First-principles data

When an O atom (bonded to 1 Ga and 2 Zn at 1.78 to 2.01 Å) in low-density non-crystalline InGaZnO4 (mass density 4.75 g/cm³) (quenched structure 6, no defects) is calculated with HSE06 on r²SCAN geometries (remark: such values missed their lab check; a learned potential made the glass), the electric quadrupole coupling constant C_Q of the O-17 nucleus is 5.00 MHz.